- Al6 Au2 Pd1 (C2/m), V_{Au}^{×}, 45-atom cell, from the pure elements: HSE06 (remark: doubtful: it includes the strain energy of another functional's geometry) formation energy 2.61 eV
- Ga2 La1 Sc2 (I4/mmm), V_{Sc}^{×}, 25-atom cell, from the pure elements: r2SCAN+rVV10+SOC (remark: doubtful: it includes the strain energy of another functional's geometry) formation energy 2.07 eV
- Sc3Al3N2O6 (C2/m), neutral N vacancy, 28-atom cell, from the pure elements: PET-OMat-S (machine-learned potential) formation energy 4.05 eV
- Mo5 W2 (I4/mmm), V_{W}^{×}, 35-atom cell, Mo-rich: r2SCAN formation energy 3.16 eV
- La3 O6 Sc1 (R-3), V_{Sc}^{×} (site 2 of 2), 40-atom cell, from the pure elements: r2SCAN+D3(BJ)-ATM formation energy 14.82 eV
- Mg6InGa5 (C2/m), neutral Ga vacancy (site 3 of 3), 24-atom cell, from the pure elements: r2SCAN+D3(BJ)-ATM formation energy 0.87 eV
- Al1 N6 Sc4 Y1 (P3m1), Y_{Al}^{×}, 48-atom cell, from the pure elements: HSE06 (remark: doubtful: it includes the strain energy of another functional's geometry) formation energy -0.45 eV
- AgCd2AlSe4 (I-42m), neutral Kr interstitial, 32-atom cell, from the pure elements: r2SCAN+rVV10 formation energy 2.72 eV